Calculated properties

MgRuO$_4$ (P2/c) by PBEsol -> bulk modulus 143 GPa
V$_2$Al$_3$Zn$_3$ (C222) by HSE03 (remark: doubtful) -> bulk modulus 105 GPa
Mg$_2$InSc$_3$Cu$_6$ (Immm) by PBEsol -> bulk modulus 96 GPa
LaTeF (P6$_3$/mmc) by AM05 -> bulk modulus 70 GPa
ZrAgAl (I4mm) by MACE-MPA-0 (machine-learned potential) -> bulk modulus 105 GPa
Ba$_2$GaTaO$_6$ (P4/mmm) by PBEsol -> bulk modulus 163 GPa
Rb$_4$PdPtSe$_4$ (C2/m) by SevenNet-l3i5 (machine-learned potential) -> bulk modulus 25 GPa
NbWMo2 (P4/mmm) by MACE-MPA-0 (machine-learned potential) -> bulk modulus 299 GPa
ordered Na$_{0.5}$K$_{0.5}$TlBr$_2$ (Cmmm) by MACE-MPA-0 (machine-learned potential) -> bulk modulus 18 GPa
Ti4V2CN5 (P3m1) by PBEsol -> bulk modulus 302 GPa
Ni2AuSn (Fm-3m) by BEEF-vdW -> bulk modulus 134 GPa
Ba3Zn2P4 (C2/m) by PET-MAD-S 1.6 (machine-learned potential) -> bulk modulus 48 GPa
ZrAuIn (Cmcm) by PET-OMAD-S (machine-learned potential) -> bulk modulus 110 GPa
CaHe2HfF6 (Fm-3m) by PBEsol -> bulk modulus 60 GPa
W$_3$Fe (Fm$\bar{3}$m) by SevenNet-l3i5 (machine-learned potential) (remark: not the ground state) -> bulk modulus 254 GPa
ZrAuGe (P$\bar{6}$m2) by PET-OMAD-S (machine-learned potential) -> bulk modulus 133 GPa
LaZnHfAs$_3$ (P2$_1$/m) by PBEsol -> bulk modulus 72 GPa
Ta$_2$WAl$_3$ (R$\bar{3}$m) by SevenNet-l3i5 (machine-learned potential) -> bulk modulus 171 GPa
LiAgSc$_2$Se$_3$Te (P1) by PBEsol -> bulk modulus 38 GPa
AgHg$_2$InS$_4$ (I$\bar{4}$2m) by SOGGA -> bulk modulus 64 GPa
Na3LiBr4 (Pm-3m) by PET-OMAD-S (machine-learned potential) -> bulk modulus 22 GPa
IrAlO$_4$ (I4$_1$md) by HSE06 -> bulk modulus 266 GPa
Hf$_2$GaO (R3m) by MACE-MPA-0 (machine-learned potential) (remark: doubtful: it relaxed to a cell whose proportions differ from the given one's by over 8%) -> bulk modulus 136 GPa
SrRhSn (P4/nmm) by MACE-MPA-0 (machine-learned potential) -> bulk modulus 39 GPa